Simulation summary

Compound; Symmetry; System; Theory; Remark; Orientationally averaged effective hole mass (harmonic average) [mₑ]
Ga6P5As; P-4m2, #115; [100] axis strained uniaxially by -0.5%; revPBE; -; 0.207
wurtzite tin carbide; P63mc, #186; -; GGA-PBE; -; 0.213
ScBAlN3; P3m1, #156; -; GGA-PBE; doubtful; 0.720
CdMnSe2; Cm, #8; [001] axis strained uniaxially by +1.5%; r²SCAN; doubtful; 0.452
GeSiO4; Pmn21; -; GGA-PBE; -; 1.328
Ba3ZrTi2O9; Amm2, #38; ε_biax = +1% in the (001) plane; r²SCAN; doubtful; 1.468
Zn2SSe; P-4m2, #115; ε_biax = +1.5% in the (110) plane; WC; -; 0.264
Cd2Sc2InGaO8; C2/m; -3% biaxial strain in the (010) plane; rev-vdW-DF2; -; 1.403